[DFT-PBEsol] orthorhombic Pca2_1 ZrO2 with La and Ga on 3.12% and 3.12% of the cation sites and compensating V_O on 1.56% of the O sites, stress-free, one quasi-random Zr30LaGaO63 cell (remark: not checked against measurements): polycrystalline bulk modulus in the Hill approximation = 186 GPa, G_VRH = 95 GPa
[HSE06 (partly with r2SCAN force constants) + T-matrix and Boltzmann transport] diamond (C), rhodium substitutional, charge +1, no free-carrier scattering, 1e20 defects/cm³ (remark: the same calculation in r2SCAN missed its lab check on dopants that give free carriers; from a small supercell, whose images affect the defect strongly): mean phonon-defect scattering rate at 4 THz (force-constant perturbation only) = 0.14 ns⁻¹, mean phonon-defect scattering rate at 6 THz (force-constant perturbation only) = 0.76 ns⁻¹, mean phonon-defect scattering rate at 8 THz (force-constant perturbation only) = 2.8 ns⁻¹, mean phonon-defect scattering rate at 12 THz (force-constant perturbation only) = 51 ns⁻¹, mean phonon-defect scattering rate at 16 THz (force-constant perturbation only) = 140 ns⁻¹, mean phonon-defect scattering rate at 24 THz (force-constant perturbation only) = 97 ns⁻¹
[PBE0-D3(BJ)] gas-phase reaction ZnHI → ZnH + I: interatomic distance from zinc to the iodine atom of the leaving ligand in the reactant = 2.408 angstrom, total Wiberg-Mayer bond order to the dissociating ligand = 0.49, relaxed force constant (1/compliance constant) of the scissile bond = 177 N/m, Σq_Bader over the atoms of the leaving ligand, reactant state = -0.45 e, D_e to unrelaxed fragments = 368 kJ mol⁻¹
[LC-ωPBE-D3(BJ)/SMD//B3LYP-D4] HCl attack on a Ti(OH)2F-OTi(OH)3 cluster representing TiO2 with Ti–O bond rupture in aqueous medium, 3 further explicit waters, etchant at 1 mol/L, its parts already together, a path on which the metal first binds the new group (remark: this method missed its lab check; includes the metal's uptake of water; the metal may hold too few waters; forms with a further bridge, which can be much lower, were left out): relative Gibbs energy of the post-reaction complex (25 °C, separated reactants as zero) = 0.4 kJ mol⁻¹